We ran PBE0 on Ru on the Si site (Ru_Si) in Ba3SiO5 (tribarium silicate) in #140 (site fraction 1/4) (remark: doubtful: differences from other cells or methods may come from unequal k-meshes, smearings or other settings) and found that its largest spin moment on one atom is 1.045 μB. We ran HISS on YMoO3 in #62 (remark: not the ground state) and found that its largest spin moment on one atom is 1.977 μB. When a neutral Se vacancy defect (Vac_Se) in Cr2S3Se in #156 (24-atom simulation cell) is calculated with LAK (remark: doubtful), the largest spin moment on one atom is 2.704 μB. We ran optB88-vdW on a (11-20)-oriented surface of BaRuPtO6 in #149 (10.5 Å thin film) and found that its largest spin moment on one atom is 1.481 μB. When Mn substituting for Mg in MgTa2O6 in P42/mnm (1 in 4) is calculated with HISS (remark: doubtful: differences from other cells or methods may come from unequal k-meshes, smearings or other settings), the largest spin moment on one atom is 4.402 μB. When a (010)-oriented surface of K2AuCoO4 in #38 (11.1 Å thin film) is calculated with DFT-PBEsol, the largest spin moment on one atom is 1.526 μB. When P on the N site (P_N) in NiCN2 (nickel carbodiimide) in #63 (site fraction 1/16) is calculated with vdW-DF2, the largest spin moment on one atom is 1.193 μB. We ran HSE12s on SrFeO2Cl in C2/m (remark: not the ground state) and found that its largest spin moment on one atom is 4.155 μB. When Te on the I site (Te_I) (3-fold site) in SrI2 (strontium iodide) in #61 (site fraction 1/16) is calculated with DFT-HSE06 (remark: doubtful: two programs disagree under PBEsol), the largest spin moment on one atom is 0.702 μB. When the (111) surface of K2VBr6 in Fm-3m (11.7 Å film) is calculated with DFT-HSE06, the largest spin moment on one atom is 1.082 μB. When H on the O site (H_O) in Rb3WO3F3 in #146 (site fraction 1/9) is calculated with PBE0 (remark: doubtful: differences from other cells or methods may come from unequal k-meshes, smearings or other settings), the largest spin moment on one atom is 0.409 μB. We ran r²SCAN+rVV10 on a (110)-oriented surface of Rb2NaNiF6 in #225 (5.9 Å thin film) and found that its largest spin moment on one atom is 0.880 μB. When Ga2V2O7 in #12 is calculated with HISS, the largest spin moment on one atom is 0.917 μB. We ran DFT (LDA) on NaLiMnBr2Cl2 in #6 and found that its largest spin moment on one atom is 4.292 μB. We ran DFT-r2SCAN on Hf3VO8 in #12 and found that its largest spin moment on one atom is 0.883 μB. We ran DFT-r2SCAN on a (010)-oriented surface of In2MnZr2S6 in #12 (10.9 Å thin film) (remark: not the ground state) and found that its largest spin moment on one atom is 4.297 μB. When the (001) surface of VNbO4 in I41/a (7.6 Å film) is calculated with DFT-r2SCAN, the largest spin moment on one atom is 1.577 μB. When Ni on the C site (Ni_C) in Ag2CO3 (silver carbonate) in #11 (site fraction 1/6) is calculated with r²SCANh, the largest spin moment on one atom is 1.962 μB. We ran DFT-HSE06 on a (100)-oriented surface of Cs2AuMnBr6 in #139 (15.4 Å thin film) and found that its largest spin moment on one atom is 4.110 μB. We ran r²SCAN+D3(BJ) on Zr on the Bi site (Zr_Bi) (site 2 of 2) in SrBi2O4 in #12 (site fraction 1/8) (remark: doubtful: differences from other cells or methods may come from unequal k-meshes, smearings or other settings) and found that its largest spin moment on one atom is 0.127 μB. When a neutral La vacancy (site 2 of 3) in La3LuO6 in Pm (30-atom cell) is calculated with optB86b-vdW, the largest spin moment on one atom is 0.510 μB. When a sheet of ErSCl in #59 (1L nanosheet) is calculated with BEEF-vdW, the largest spin moment on one atom is 2.725 μB. When NbSi26C27 in #216 is calculated with DFT-PBEsol (remark: doubtful), the largest spin moment on one atom is 0.015 μB. We ran r²SCAN+D3(BJ) on FeCl3 (ferric chloride) in #1 and found that its largest spin moment on one atom is 3.840 μB. As measured, FeCl3 (R-3) has an ordered moment of 4.3 μB (for Fe, 4.2 K).